DFT results

[r²SCAN] ordered HfTe₁.₅S₁.₅, neutral Te on the S site (TeS) (site 3 of 3) in a sheet, 32-atom simulation cell, biaxially strained in-plane by +1%, relative to the pure elements: energy of formation = 1.09 eV
[PBEsol] GaAlNP (No. 31): θD from elastic constants = 512.2 K